Calculated properties

pair of neutral P and Br atoms in vacuum, lowest unrestricted SCF solution located; scalar-relativistic r2SCAN; net number of unpaired spins (1.1 Å apart): 2; net number of unpaired spins (1.2 Å apart): 2; net number of unpaired spins (1.3 Å apart): 2; net number of unpaired spins (1.4 Å apart): 2; net number of unpaired spins (1.5 Å apart): 2; net number of unpaired spins (1.6 Å apart): 2
an isolated pair of neutral Be and La atoms, lowest electronic state found, spin-unrestricted; scalar-relativistic r2SCAN; net number of unpaired spins (1.6 Å apart): 1; net number of unpaired spins (2.4 Å apart): 3
an isolated pair of neutral Al and Cr atoms, lowest electronic state found, spin-unrestricted; scalar-relativistic r2SCAN (remark: spin-contaminated, so the true ground state's may differ); net number of unpaired spins (0.3 Å apart): 1; net number of unpaired spins (0.7 Å apart): 1; net number of unpaired spins (0.8 Å apart): 1; net number of unpaired spins (1.4 Å apart): 3; net number of unpaired spins (1.5 Å apart): 3; net number of unpaired spins (1.6 Å apart): 3
pair of neutral Na and Al atoms in vacuum, lowest unrestricted SCF solution located; scalar-relativistic ωB97M-V (remark: unlike r2SCAN's); net number of unpaired spins (2.4 Å apart): 0.00; net number of unpaired spins (2.6 Å apart): 0.00